{"compound": "a-InGaZnO4 (cooling rate 3 K/ps)", "system": "O atom (bonded to 2 In, 1 Ga and 1 Zn at 1.88 to 2.26 Å), pristine, quenched model 7", "method": "r2SCAN with semicore states", "remark": "such values missed their lab check; a learned potential made the glass", "quadrupole coupling C_Q of ¹⁷O [MHz]": -2.42}